Calculated properties

Formula & Space group & System & Method & Remark & Result \\
\hline
CoNiTiZn & F4̄3m & - & SevenNet-l3i5 (machine-learned potential) & - & formation enthalpy -0.41 eV/atom \\
BHf₅N₄ & I4/m & nitrogen-site selenium (Se_N), site fraction 1/12 & r²SCAN & - & density of states within about 0.4 eV of the Fermi energy 0.254 states/eV per atom \\
K2SBr6 & Fm-3m & - & HSE & - & calculated band gap 2.23 eV \\
C₆Hf₄NbTi & P3m1 & hafnium-site vanadium (site 1 of 4), site fraction 1/16 & r2SCAN+SOC & - & energy of substitution 1.77 eV \\
Mg4In3Ga & P4/mmm & (110) surface, 11.3 Å film & LDA & doubtful & density of states within about 0.2 eV of the Fermi energy 0.498 states/eV per atom \\
wurtzite MgS & P63mc & (11-20) surface, 6.0 Å film & GGA-PBEsol & - & electron affinity χ 2.98 eV \\
Co₂Cu₅ & I4/mmm & - & MEAM (force field) & - & C44 75.86 GPa; Poisson's ratio (Hill) 0.333; longitudinal sound speed in the polycrystalline material 5.077 km/s; polycrystalline transverse sound velocity 2.538 km/s; elastic-constant Debye temperature T_D 374.1 K \\
Ga2Al3As2Sb3 & R3m & (11-20) surface, 8.4 Å film & r²SCAN & - & surface energy per unit area 0.59 J/m^2 \\